With r²SCAN+rVV10, we obtain for Ga2CuTe4 (P-42m) a Fermi-level density of states g(EF) in the presence of SOC of 0.46 per eV per atom.